Computed values

Formula & Space group & Case & Theory & Remark & Mean electron mass [electron masses] \\
\hline
B$_{5}$AlN$_{4}$P$_{2}$ & R3 & -1% biaxial strain parallel to (0001) & rSCAN & - & 0.65 \\
AgLa$_{2}$N$_{2}$O & C2/m & - & DFT (r2SCAN) & doubtful & 0.89 \\